First-principles data

HSE06 predicts that Al3Ga3Sb2PAs3 [No. 8] (-3% uniaxial strain along [100]) has a longest distance from P to its first shell of neighbours of 2.434 Å and a mean transverse strain of 0.736 %.